Within r2SCAN+D3(BJ)-ATM, a (100)-oriented surface of barium iodide BaI<sub>4</sub> (P-1) (11.5 Å film) (remark: doubtful: it includes the strain energy of another functional's geometry) is found to have an E<sub>surf</sub> of 0.21 J m-2.
A (100)-oriented surface of shcherbinaite (V<sub>2</sub>O<sub>5</sub>) (5.3 Å film) was studied in r2SCAN+D3(BJ), where its ionization energy equals 8.59 eV.
A sheet of Nb2Mo3S7Se3 was studied in DFT-HSE06 (remark: doubtful), where its ionization energy equals 6.29 eV.
Within DFT-HSE06, a neutral In-on-Ga antisite (site 2 of 2) in ScInGaN3 (C2) (36-atom cell) is found to have a calculated widest DOS gap near the Fermi level E<sub>F</sub> of 3.056 eV and a calculated occupied-unoccupied gap of 3.056 eV.
Ta<sub>Ir</sub><sup>×</sup> in tantalum iridium silicide TaIrSi (Pnma) (24-atom cell) was studied in DFT-PBEsol, where its N(E) within ~0.4 eV of E<sub>F</sub> equals 0.414 states/eV per atom.
Ir<sub>Ta</sub> in M'-TaYO<sub>4</sub> (1 in 4) was studied in DFT-HSE06, where its substitutional energy equals 9.37 eV.
Within DFT-r2SCAN, Zn<sub>Pt</sub> (11-fold site) in platinum silicide Pt<sub>2</sub>Si (P31m) (1 in 18) is found to have a substitutional energy of 0.33 eV.
Within DFT-HSE06, a neutral Zn vacancy (site 1 of 3) in Au4Zn3In (P4/mmm) (32-atom cell) (remark: doubtful) is found to have a N(E) within ~0.4 eV of E<sub>F</sub> of 0.234 states/eV per atom.